Computed values

formula; symmetry; system; functional; result
m-ZrO2; -; Cd dopant on a Zr site (CdZr), charge -2, atom: Zr with 7 O at 1.96 to 2.31 Å, 3.9 Å from the defect; DFT-r2SCAN; "QTAIM atomic charge of Zr in the ground state 2.63 e; change in Zr Bader charge relative to the perfect crystal -0.03 e"
ordered Hf0.5Zr0.5O2; Pc; Si–O defect pair (Si(Hf)–O(i)), polar orthorhombic phase, Hf and Zr in alternate (001) planes, charge +2, on the O site with 2 Hf at 2.13 to 2.25 Å and 2 Zr at 2.13 to 2.26 Å; DFT-r2SCAN; "avg. Bader charge (2 Zr sites, 2.7 Å from defect center) 2.66 e; net Bader charge of one oxygen atom located 2.9 Å from the centre of the defect -1.34 e; net Bader charge of one oxygen atom located 3.0 Å from the centre of the defect -1.51 e; net Bader charge on a single O atom 3.1 Å from the defect centre, 3rd highest in value among 3 inequivalent sites there -1.51 e; Bader charge of O (mean over 2 atoms 3.1 Å from the defect's centre, the 2nd highest in value of 3 sorts there) -1.32 e; net Bader charge on a single O atom 3.1 Å from the defect centre, highest in value among 3 inequivalent sites there -0.74 e"